Simulation summary

* amorphous indium gallium oxide with an atomic In:Ga ratio of 1:5, O atom (bonded to 1 In and 3 Ga; to 1 In and 2 Ga without the defect; 3.66 Å from the defect) at an O vacancy holding one H (charge +1; as H on metal; the missing O was bonded to 4 Ga; nearest metals Ga at 1.9 Å, Ga at 2.2 Å, Ga at 2.3 Å, Ga at 2.5 Å and Ga at 3.3 Å): HSE06 on r2SCAN geometries (remark: such values missed their lab check; a learned potential made the glass; the sign means little, as η is near 1) C_Q (e²qQ/h) of ¹⁷O 1.70 MHz
* amorphous multicomponent oxide with In, Ga and Zn cations in a mole ratio of 2:3:1, O atom (bonded to 3 Ga; 3.72 Å from the defect) at interstitial H (charge +1; as a hydroxyl; nearest metals Ga at 2.4 Å, Ga at 2.6 Å, In at 2.7 Å, Ga at 2.8 Å and Ga at 3.0 Å): LAK on r2SCAN geometries (remark: such values missed their lab check; a learned potential made the glass) C_Q (e²qQ/h) of ¹⁷O 5.18 MHz
* amorphous indium zinc oxide with an atomic In:Zn ratio of 1:2, O atom (bonded to 1 In and 3 Zn; 2.94 Å from the defect) at an O vacancy holding one H (charge +1; as H on metal; the missing O was bonded to 1 In and 3 Zn; nearest metals Zn at 1.7 Å, Zn at 2.0 Å, Zn at 2.3 Å, In at 2.8 Å and In at 3.1 Å): r²SCAN (remark: such values missed their lab check; a learned potential made the glass; includes a lasting rearrangement of the glass) C_Q (e²qQ/h) of ¹⁷O -1.55 MHz, quadrupolar asymmetry 0.68
* amorphous indium gallium oxide with an atomic In:Ga ratio of 1:1, O atom (bonded to 3 In and 1 Ga; 3.85 Å from the defect) at an O vacancy holding two H (charge 0; as two H on metals; the missing O was bonded to 2 In and 2 Ga; nearest metals Ga at 2.2 Å, Ga at 2.2 Å, In at 2.3 Å, In at 2.8 Å and In at 3.4 Å): r²SCAN (remark: such values missed their lab check; a learned potential made the glass) C_Q (e²qQ/h) of ¹⁷O 2.41 MHz, quadrupolar asymmetry 0.39
* amorphous indium zinc oxide with an atomic In:Zn ratio of 5:1, O atom (bonded to 3 In; to 4 In without the defect; 2.98 Å from the defect) at an O vacancy holding two H (charge +2; as one H on metal and a hydroxyl; the missing O was bonded to 2 In and 1 Zn; nearest metals Zn at 1.8 Å, In at 2.2 Å, In at 2.5 Å, In at 3.4 Å and In at 3.4 Å): HSE06 on r2SCAN geometries (remark: such values missed their lab check; a learned potential made the glass) C_Q (e²qQ/h) of ¹⁷O 4.71 MHz
* amorphous indium zinc oxide with an atomic In:Zn ratio of 2:1, O atom (bonded to 1 In and 3 Zn at 1.95 to 2.19 Å), pristine structure from quench run 3: HSE06 on r2SCAN geometries (remark: such values missed their lab check; a learned potential made the glass) C_Q (e²qQ/h) of ¹⁷O -0.97 MHz
* amorphous Ga-Zn oxide (Ga:Zn = 2:1), O atom (bonded to 2 Ga and 2 Zn; 2.88 Å from the defect) at interstitial H (charge -1; as a hydroxyl; nearest metals Ga at 2.2 Å, Ga at 2.2 Å, Zn at 2.4 Å, Ga at 2.9 Å and Ga at 3.1 Å): r²SCAN (remark: such values missed their lab check; a learned potential made the glass; metals trap two of the electrons) C_Q (e²qQ/h) of ¹⁷O 2.50 MHz, quadrupolar asymmetry 0.78
* amorphous indium gallium oxide with an atomic In:Ga ratio of 1:2, O atom (of a hydroxyl; neighbours In at 2.17 Å (which has 5 O), In at 2.19 Å (6 O); H at 0.979 Å; 0.98 Å from the defect) at an O vacancy holding two H (charge +2; as one H on metal and a hydroxyl; the missing O was bonded to 2 Ga; nearest metals Ga at 1.8 Å, Ga at 2.0 Å, Ga at 2.7 Å, In at 3.3 Å and In at 3.5 Å): r²SCAN (remark: such values missed their lab check; a learned potential made the glass; the sign means little, as η is near 1) C_Q (e²qQ/h) of ¹⁷O -5.18 MHz, quadrupolar asymmetry 0.85
* amorphous multicomponent oxide with In, Ga and Zn cations in a mole ratio of 1:4:1, O atom (bonded to 2 Ga and 2 Zn; 3.79 Å from the defect) at an O vacancy holding two H (charge +2; as one H on metal and a hydroxyl; the missing O was bonded to 3 Ga and 1 Zn; nearest metals Ga at 1.8 Å, Ga at 2.0 Å, Ga at 2.4 Å, Zn at 2.7 Å and Ga at 3.5 Å): LAK on r2SCAN geometries (remark: such values missed their lab check; a learned potential made the glass) C_Q (e²qQ/h) of ¹⁷O -2.22 MHz
* amorphous gallium zinc oxide with an atomic Ga:Zn ratio of 5:1, O atom (bonded to 3 Ga; 3.92 Å from the defect) at interstitial H (charge +1; as a hydroxyl; nearest metals Ga at 2.3 Å, Ga at 2.3 Å, Ga at 2.5 Å, Ga at 3.3 Å and Ga at 3.3 Å): LAK on r2SCAN geometries (remark: such values missed their lab check; a learned potential made the glass) C_Q (e²qQ/h) of ¹⁷O 4.25 MHz
* amorphous multicomponent oxide with In, Ga and Zn cations in a mole ratio of 2:1:3, O atom (bonded to 2 In and 2 Zn; 2.81 Å from the defect) at an O vacancy holding one H (charge +1; as H on metal; the missing O was bonded to 1 In, 1 Ga and 1 Zn; nearest metals Zn at 1.9 Å, In at 2.2 Å, In at 3.0 Å, Zn at 3.1 Å and Zn at 3.1 Å): HSE06 on r2SCAN geometries (remark: such values missed their lab check; a learned potential made the glass; includes a lasting rearrangement of the glass) C_Q (e²qQ/h) of ¹⁷O -2.50 MHz
* amorphous form of Ga₂O₃, O atom (bonded to 3 Ga; 3.42 Å from the defect) at an O vacancy (charge +2; the missing O was bonded to 3 Ga; nearest metals Ga at 2.3 Å, Ga at 2.3 Å, Ga at 2.5 Å, Ga at 3.1 Å and Ga at 3.1 Å): LAK on r2SCAN geometries (remark: such values missed their lab check; a learned potential made the glass) C_Q (e²qQ/h) of ¹⁷O 5.61 MHz